## CaMgTe2 (R-3m)
HSE06 hybrid DFT results
calculated minimum direct energy gap: 3.24 eV
calculated energy gap including spin-orbit interaction: 2.10 eV

## Zr8C5 (R-3m, #166)
r2SCAN meta-GGA results
ρ: 6.27 g/cc
E_compound − E_competing phases: 26 meV per atom
cohesive energy: 7.26 eV atom⁻¹
N(EF): 0.30 per eV per atom

## CdNiPd3O8 (R-3m, #166)
r2SCAN+U results
ρ: 6.30 g/cc
E_compound − E_competing phases: 57 meV per atom

## LuNi5 (P6/mmm, #191)
r2SCAN meta-GGA results
ρ: 10.04 g/cc
E_compound − E_competing phases: -15 meV per atom
cohesive energy: 4.90 eV atom⁻¹
N(EF): 0.72 per eV per atom

## Zr2Rh3Ir3Au4 (P-3m1)
r2SCAN meta-GGA results
enthalpy of formation: -0.49 eV atom⁻¹

## AcB6 (Pm-3m), interstitial H
revTPSS results
remark: in a cell of 14 atoms
interstitial hydrogen binding energy: -1.57 eV
volume change on inserting one H atom: 3.4 Å³

## Ca5AlSiSb (Ima2, #46)
r2SCAN meta-GGA results
bulk modulus B: 37 GPa

## Co2CrGe (Fm-3m)
r2SCAN meta-GGA results
ρ: 8.75 g/cc
E_compound − E_competing phases: -3 meV per atom
cohesive energy: 4.30 eV atom⁻¹
N(EF): 0.49 per eV per atom

## Ag16Al15SbTe8S24 (P1, #1), spin polarization neglected
r2SCANh results
enthalpy of formation: -0.76 eV atom⁻¹

## RhSnCl5 (P2_12_12_1, #19)
HSE06 hybrid DFT results
calculated minimum direct energy gap: 3.26 eV

## Cd6(OH)S5Cl (P2_1/m, #11)
DD-RSH-CAM with spin-orbit coupling results
calculated DD-RSH-CAM direct–fundamental gap difference Eg,dir − Eg: 0.00 eV

## KC3ON4H (C2/c, #15)
PBE0 results
calculated band gap: 4.53 eV

## Co4GeSi7 (Fd-3m, #227)
r2SCAN meta-GGA results
enthalpy of formation: -0.34 eV atom⁻¹

## Ca15Ge8SiO32 (P1, #1)
G0W0@r2SCAN (with r2SCAN's spin-orbit coupling added) results
calculated minimum direct band gap (G0W0+SOC): 5.19 eV
calculated ΔEg (direct minus fundamental, SOC-corrected G0W0): 0.32 eV

## Ca2BN2H (I4/mmm, #139)
r2SCAN0 results
total magnetic moment per atom: 0.00 μ_B/atom

## ScRu4P2 (P4_2/mnm, #136)
r2SCAN meta-GGA results
ρ: 8.44 g/cc
cohesive energy: 5.83 eV atom⁻¹
N(EF): 0.662 per eV per atom

## Co2OsGe2As4 (P21/c)
r2SCAN meta-GGA results
enthalpy of formation: -0.14 eV atom⁻¹

## Ti2CBi2 (R-3m)
r2SCAN meta-GGA results
average volume per atom: 20.6 Å³/atom

## RbLa4Sb3S2 (R3m, #160)
r2SCAN+rVV10 results
total magnetic moment per atom: 0.00 μ_B/atom

## MgSi2B12 (Pbam, #55)
derived from HSE06, and from the study of doping limits (r2SCAN, against HSE06's band edges) results
energy span from the hole-doping limit to the electron-doping limit: 0.62 eV

## PbIr2S4 (Fd-3m, #227)
r2SCAN meta-GGA results
total magnetic moment per atom: 0.00 μ_B/atom

## Sr2Mg3Se5 (P2/m, #10)
DD-RSH-CAM with spin-orbit coupling results
calculated DD-RSH-CAM direct–fundamental gap difference Eg,dir − Eg: 0.00 eV

## KMgMnAs2 (I-4m2, #119)
r2SCAN meta-GGA results
total magnetic moment per atom: 0.80 μ_B/atom

## LaScGe (I4/mmm, #139), spin polarization neglected
r2SCAN meta-GGA results
ρ: 5.48 g/cc
cohesive energy: 4.75 eV atom⁻¹
N(EF): 1.232 per eV per atom

## Ag2Pt2Ti2O9 (P-3c1, #165)
r2SCAN meta-GGA results
total magnetic moment per atom: 0.00 μ_B/atom

## Sr2GaTaO6 (I4/m, #87), (001) facet
r2SCAN meta-GGA results
surface energy: 1.33 J m⁻²

## CsLi2TlTiO4 (P-1, #2)
r2SCAN+rVV10 results
bulk modulus B: 37 GPa

## GdSb11As12Te36 (Cm, #8)
r2SCAN+rVV10 results
enthalpy of formation: -0.11 eV atom⁻¹

## V5Se8 (P-1, #2), (1-10) facet
DFT (PBEsol) results
vacuum work function: 4.99 eV

## Li2GaAlTe4 (I-4)
the study of doping limits (r2SCAN, against HSE06's band edges) results
VBM-referenced Fermi energy at the hole-doping limit: 0.24 eV
EC − EF at the n-type doping limit: 0.67 eV
minimum of the electron and hole doping limits: 0.24 eV

## Cm3TaO7 (Pnma, #62)
r2SCAN meta-GGA results
average volume per atom: 14.3 Å³/atom

## CaMg9Si10As20 (I-4, #82)
DD-r2SCANH with spin-orbit coupling results
calculated band gap: 1.98 eV